Simulation summary

With DFT-PBEsol, we obtain for Cs2NiH4 (I4/mmm) (remark: without LO-TO splitting) a maximum zone-center phonon frequency (no LO-TO splitting) of 1840 cm⁻¹.

Calculations on mercury replacing thallium (9-fold site) in GdTl₉Te₆ (I4/m, tetragonal) (sublattice concentration 1/18) with HSEsol yield a calculated largest eigenvalue gap in the neighborhood of the Fermi level of 0.474 eV, a net μ_spin per cell of 13 Bohr magnetons and a maximum site-projected spin moment of 7.081 Bohr magnetons.

Calculations on neutral lead on the sulfur site (site 1 of 3) in ordered PbS₀.₈₇₅Se₀.₁₂₅ (Cmmm, orthorhombic) (cell size N_atoms = 32) with hybrid DFT (HSE06) (remark: doubtful) yield a net μ_spin per cell of 0.500 Bohr magnetons and a maximum site-projected spin moment of 0.106 Bohr magnetons.

With PBEsol+DMFT, we obtain for a freestanding sheet of PbMn₂Br₆ (C2/m, monoclinic) (1 ML) a calculated Eg of 3.55 eV.

Calculations on tungsten replacing tantalum (3-fold site) in Ta₄AlC₃ MAX phase (3.12% W-doped) with SCAN+rVV10 yield a DOS near EF (about ±0.4 eV) of 0.317 states/eV per atom.

With hybrid DFT (HSE06), we obtain for a (001) slab of LaSeO₃F (P2₁/m, monoclinic) (film thickness 6.7 Å) a calculated Eg of 5.78 eV.

Calculations on a neutral vacancy on the hafnium sublattice in VHfTaC₃ (P3m1, trigonal) (cell size N_atoms = 24) with DFT (r2SCAN) yield an average outward breathing displacement of the defect's nearest neighbours of 0.039 Å and a max. displacement of host atoms of 0.153 Å.

Calculations on Nb₃Mo₃Al₂C₄ (P3m1, trigonal) with DFT-PBEsol yield a DOS near EF (about ±0.4 eV) of 0.535 states/eV per atom.

Calculations on Cd3Zn3Se5Te (Cm) with PET-MAD-S 1.6+D3(BJ) (machine-learned potential) yield a Voigt–Reuss–Hill shear modulus of 20.14 GPa, a Hill Young's modulus EH of 53.66 GPa, a ν_VRH of 0.332, a polycrystalline longitudinal sound velocity of 3.786 km s⁻¹, a S-wave velocity of the polycrystalline material of 1.899 km s⁻¹ and a Debye characteristic temperature from elastic data of 213.6 K.

Calculations on a neutral P vacancy (next to 4 La and 2 Y) in LaYP2 (P4/mmm) (32-atom cell) with DFT-PBEsol yield a DOS near EF (about ±0.4 eV) of 0.271 states/eV per atom.

Calculations on a (001) slab of Mg₄YPt₂ (P4₂/mnm, tetragonal) (film thickness 6.7 Å) with DFT (r2SCAN) yield an average nearest-neighbour interatomic distance of 2.672 Å, a film thickness (nucleus to nucleus) of 4.469 Å and a shortest nearest-neighbor distance of 2.573 Å.

With hybrid DFT (HSE06), we obtain for HgZnSe2 (Cm) an E_f of -0.58 eV per atom.